At the DFT (r2SCAN) level, ordered AlAs$_{0.5}$Sb$_{0.5}$ [Pmm2, orthorhombic] shows a bulk modulus of 64 GPa.
At the PET-MAD-S 1.6 (machine-learned potential) level, Y6Hg2AlIn3 [I4mm] shows a bulk modulus of 59 GPa.
At the PET-OMAD-S (machine-learned potential) level, TiNbRu$_{2}$ [P4/mmm, tetragonal] shows a bulk modulus of 225 GPa.
At the PET-OMAD-S (machine-learned potential) level, ordered RuGe$_{0.4}$Si$_{0.6}$ [P4/mmm, tetragonal] shows a bulk modulus of 237 GPa.
According to DFT-PBEsol, HgPt3Al8 [Pm-3m] has a bulk modulus of 120 GPa.
According to PET-OMAD-S+D3(BJ) (machine-learned potential), ordered Cd$_{0.4}$Hg$_{0.6}$S$_{0.4}$Te$_{0.6}$ [R3m, rhombohedral] has a bulk modulus of 50 GPa.
According to PET-OMat-S (machine-learned potential), Hg3Mg2Zn2Se7 [P1] has a bulk modulus of 46 GPa.
According to MACE-MPA-0 (machine-learned potential), Li$_{3}$Lu$_{2}$ScTe$_{6}$ [P$\bar{3}$1m, trigonal] has a bulk modulus of 33 GPa.